Simulation summary

At the HSE06 level, Ba2ZrTiO6 (No. 63) ((2+2) SL) shows a mean distance from Zr to its 6 nearest neighbours of 2.094 Å.
At the r2SCAN+D3(BJ) level, HfZrTi2Te8 (No. 10) ((2+2) SL) shows a mean distance from Zr to its 6 nearest neighbours of 2.876 Å and a mean distance from Hf to its 6 nearest neighbours of 2.854 Å.
According to HSE06, ZrSnGe2O8 (No. 65) ((2+2) SL) has a mean distance from Zr to its 6 nearest neighbours of 2.070 Å.
At the r2SCAN level, ZrTiS2 (No. 51) ((1+1) SL) shows a mean distance from Zr to its 6 nearest neighbours of 2.603 Å.